Calculations on Th$_{2}$RuB$_{10}$ (space group Pbam) with r2SCAN yield a Re(ε) at 633 nm of 5.3 and an imaginary permittivity ε″ at 633 nm of 11.
With r2SCAN+U, we obtain for BaScCr$_{2}$O$_{8}$ (space group P-3m1) a Re(ε) at 633 nm of 4.6 and an imaginary permittivity ε″ at 633 nm of 0.10.
Calculations on IrBiSb (space group P2$_{1}$/c) with r2SCAN yield a Re(ε) at 633 nm of 13 and an imaginary permittivity ε″ at 633 nm of 21.
Calculations on YScZn$_{4}$ (space group P6/mmm) with r2SCAN yield a Re(ε) at 633 nm of -6.7 and an imaginary permittivity ε″ at 633 nm of 12.
Calculations on Sr2IrPt3Sn4 (space group P-4m2) with r2SCAN yield a Re(ε) at 633 nm of -8.9 and an imaginary permittivity ε″ at 633 nm of 14.
With r2SCAN, we obtain for Ta$_{3}$VB$_{8}$ (space group P6/mmm) a Re(ε) at 633 nm of -16 and an imaginary permittivity ε″ at 633 nm of 18.
With r2SCAN, we obtain for Ta$_{4}$AlC$_{2}$As (space group P-6m2) a Re(ε) at 633 nm of 4.8 and an imaginary permittivity ε″ at 633 nm of 20.
Calculations on MgAg2Ga5 (space group Pbam) with r2SCAN yield a Re(ε) at 633 nm of -29 and an imaginary permittivity ε″ at 633 nm of 27.
Calculations on YMg$_{2}$Au$_{4}$Zn (space group R-3m) with r2SCAN yield a Re(ε) at 633 nm of -11 and an imaginary permittivity ε″ at 633 nm of 17.
Calculations on Ti$_{4}$Co$_{5}$In (space group P4/mmm) with r2SCAN yield a Re(ε) at 633 nm of 13 and an imaginary permittivity ε″ at 633 nm of 22.
With r2SCAN, we obtain for YRu$_{2}$RhB (space group P4/mmm) a Re(ε) at 633 nm of 4.9 and an imaginary permittivity ε″ at 633 nm of 13.
Calculations on Ru$_{2}$AlGe (space group Pmma) with r2SCAN yield a Re(ε) at 633 nm of 6.3 and an imaginary permittivity ε″ at 633 nm of 6.3.
With r2SCAN+rVV10, we obtain for Ca$_{2}$PtSb (space group P2$_{1}$/m) a Re(ε) at 633 nm of 7.8 and an imaginary permittivity ε″ at 633 nm of 18.
Calculations on C$_{6}$HN$_{2}$OS$_{4}$ (space group Fdd2) with r2SCAN+rVV10 yield a Re(ε) at 633 nm of 1.4 and an imaginary permittivity ε″ at 633 nm of 8.6.
With r2SCAN, we obtain for the nickel palladium aluminum arsenide Ni₄PdAlAs (space group P4/mmm, tetragonal) a Re(ε) at 633 nm of -11 and an imaginary permittivity ε″ at 633 nm of 25.
Calculations on In$_{2}$Bi (space group Cmcm) with r2SCAN+rVV10 yield a Re(ε) at 633 nm of -18 and an imaginary permittivity ε″ at 633 nm of 28.